U3As4 (I-43d)
functional: HSE06
remark: doubtful: it includes the strain energy of another functional's geometry
formation energy from the elements: -1.2 eV/atom
expt.: formation enthalpy -720 kJ/mol (298 K)

PbZn2SnS4 (No. 47)
functional: optPBE-vdW
formation energy from the elements: -0.5 eV/atom

MgCd3S4 (R3m)
functional: r2SCAN
formation energy from the elements: -1.0 eV/atom

Ag2Ge4O9 (No. 29)
functional: HSE06
formation energy from the elements: -1.3 eV/atom

Pb2Hf2ZrO8 (No. 12)
functional: PBEsol
formation energy from the elements: -2.8 eV/atom

CdRhSi2 (P4/nmm)
functional: PBEsol
formation energy from the elements: -0.3 eV/atom

β-manganese dioxide
functional: r2SCAN
remark: doubtful: it includes the strain energy of another functional's geometry
formation energy from the elements: -2.0 eV/atom
expt.: formation enthalpy -520.03 kJ/mol (pyrolusite, β)

Bi2TeO6 (No. 64)
functional: MACE-MPA-0 (machine-learned potential)
formation energy from the elements: -1.3 eV/atom